Computed values

VN [P-6m2], dissolved Sc, rich limits set by the pure elements or spontaneous vacancies, ignoring other compounds by PBEsol on r2SCAN geometries (remark: the same calculation in r2SCAN missed its lab check; this route is in doubt) -> equilibrium Ea for V-vacancy-assisted diffusion from the ground-state site, V-rich 6.85 eV, activation energy for V-vacancy-mediated diffusion at equilibrium under N-rich conditions, referenced to the most stable site 4.09 eV
V2N [P-31m], dissolved Na, rich limits set by the pure elements or spontaneous vacancies, ignoring other compounds by r²SCAN (remark: this method missed its lab check) -> equilibrium Ea for V-vacancy-assisted diffusion from the ground-state site, V-rich 5.10 eV, activation energy for V-vacancy-mediated diffusion at equilibrium under N-rich conditions, referenced to the most stable site 3.45 eV